Within SevenNet-l3i5 (machine-learned potential), Ag2 Ca1 P2 (I4/mmm) (remark: without LO-TO splitting) is found to have a highest Γ-point phonon frequency of 367 cm^-1. Within Stillinger-Weber (force field), HgZn2Te3 (P3m1) (remark: without LO-TO splitting) is found to have a highest Γ-point phonon frequency of 271 cm^-1. Within SevenNet-l3i5+D3(BJ) (machine-learned potential), Mo1 O10 V2 W1 (P4̄) (remark: doubtful: it relaxed to a cell whose proportions differ from the given one's by over 8%; without LO-TO splitting) is found to have a highest Γ-point phonon frequency of 914 cm^-1. Within PET-OMAD-S (machine-learned potential), HfZrN2 (Pmmn) (remark: without LO-TO splitting) is found to have a highest Γ-point phonon frequency of 638 cm^-1. Within MACE-MPA-0 (machine-learned potential), Nb1 Ti5 (Cm) (remark: without LO-TO splitting) is found to have a highest Γ-point phonon frequency of 203 cm^-1. C2 Hf1 Si1 (P3m1) was studied in DFT-PBE (remark: without LO-TO splitting), where its highest Γ-point phonon frequency equals 805 cm^-1. GeSSe (P3m1) was studied in PBE+D3(BJ) (remark: without LO-TO splitting), where its highest Γ-point phonon frequency equals 355 cm^-1. In4GaPAs4 (R3m) was studied in DFT-PBEsol (remark: without LO-TO splitting), where its highest Γ-point phonon frequency equals 339 cm^-1. Within DFT-PBE, N5 Sc4 Y1 (I4/m) (remark: without LO-TO splitting) is found to have a highest Γ-point phonon frequency of 554 cm^-1. In2Al3As5 (Imm2) was studied in DFT-PBEsol (remark: without LO-TO splitting), where its highest Γ-point phonon frequency equals 350 cm^-1. Within MACE-MPA-0 (machine-learned potential), Al2 As2 Ga3 Sb3 (Cm) (remark: without LO-TO splitting) is found to have a highest Γ-point phonon frequency of 307 cm^-1. Within DFT-PBEsol, F4 Pb1 Sr1 (R3̄m) (remark: without LO-TO splitting) is found to have a highest Γ-point phonon frequency of 304 cm^-1.